Computed values

monoclinic LiNiO2 [C2/m]; r2SCAN (remark: the magnetic order is undecided); maximum local magnetic moment: 0.82 Bohr magnetons; μ_0M: 0.35 T; energy advantage of parallel spin alignment over the best alternative arrangement: 1 meV per magnetic atom
orthorhombic Ba7In2SbN2 [Cmmm]; r2SCAN+rVV10; maximum local magnetic moment: 0.10 Bohr magnetons; μ_0M: 0.03 T; magnitude of the spin polarization at the Fermi level: 74 %
tetragonal K2WCl6 [I4/mmm]; r2SCAN+rVV10; maximum local magnetic moment: 1.16 Bohr magnetons; μ_0M: 0.00 T; energy advantage of parallel spin alignment over the best alternative arrangement: -15 meV per magnetic atom
orthorhombic ZrTi3H4 [Fmmm]; r2SCAN (remark: the magnetic order is undecided); maximum local magnetic moment: 0.13 Bohr magnetons; μ_0M: 0.01 T; magnitude of the spin polarization at the Fermi level: 4 %; energy advantage of parallel spin alignment over the best alternative arrangement: 0.5 meV per magnetic atom
tetragonal LiTi2WIn2 [P4/mmm]; r2SCAN (remark: the magnetic order is undecided); maximum local magnetic moment: 0.12 Bohr magnetons; μ_0M: 0.03 T; magnitude of the spin polarization at the Fermi level: 9 %; energy advantage of parallel spin alignment over the best alternative arrangement: 0.8 meV per magnetic atom
trigonal Ba6Ge [P-31m]; r2SCAN; maximum local magnetic moment: 0.26 Bohr magnetons; μ_0M: 0.05 T; magnitude of the spin polarization at the Fermi level: 67 %
Ca2N [I41/amd]; r2SCAN; maximum local magnetic moment: 0.13 Bohr magnetons; μ_0M: 0.14 T; magnitude of the spin polarization at the Fermi level: 50 %
Sr3MnN3 [P63/m]; r2SCAN; maximum local magnetic moment: 1.29 Bohr magnetons; magnitude of the spin polarization at the Fermi level: 99 %
tetragonal NaTmPb2 [P4/mmm]; r2SCAN (remark: 4f moments left out); maximum local magnetic moment: 0.13 Bohr magnetons; μ_0M: 0.02 T; magnitude of the spin polarization at the Fermi level: 3 %; energy advantage of parallel spin alignment over the best alternative arrangement: 11 meV per magnetic atom
monoclinic Ac2CoFeO6 [C2/m]; r2SCAN+U; maximum local magnetic moment: 3.91 Bohr magnetons; μ_0M: 0.48 T; energy advantage of parallel spin alignment over the best alternative arrangement: 17 meV per magnetic atom
rhombohedral NbTe2 [R-3m]; r2SCAN+rVV10 (remark: the magnetic order is undecided); maximum local magnetic moment: 0.22 Bohr magnetons; μ_0M: 0.00 T; magnitude of the spin polarization at the Fermi level: 0.0 %; energy advantage of parallel spin alignment over the best alternative arrangement: -1 meV per magnetic atom
orthorhombic Li2IrPt [Pmm2]; r2SCAN+rVV10; maximum local magnetic moment: 0.20 Bohr magnetons; μ_0M: 0.00 T; magnitude of the spin polarization at the Fermi level: 0.0 %; energy advantage of parallel spin alignment over the best alternative arrangement: -1.1 meV per magnetic atom
tetragonal YTcSi [P4/nmm]; r2SCAN; maximum local magnetic moment: 0.51 Bohr magnetons; μ_0M: 0.04 T; magnitude of the spin polarization at the Fermi level: 37 %; energy advantage of parallel spin alignment over the best alternative arrangement: 9.8 meV per magnetic atom
tetragonal LiMnBi [P4/nmm]; r2SCAN+rVV10; maximum local magnetic moment: 4.12 Bohr magnetons; μ_0M: 0.00 T; energy advantage of parallel spin alignment over the best alternative arrangement: -260 meV per magnetic atom
VMoS3 [P21/m]; r2SCAN; maximum local magnetic moment: 1.66 Bohr magnetons; μ_0M: 0.00 T; magnitude of the spin polarization at the Fermi level: 0.0 %; energy advantage of parallel spin alignment over the best alternative arrangement: -125.5 meV per magnetic atom
ZnMnO2 [P3m1]; r2SCAN+U; maximum local magnetic moment: 3.98 Bohr magnetons; μ_0M: 0.00 T; energy advantage of parallel spin alignment over the best alternative arrangement: -111 meV per magnetic atom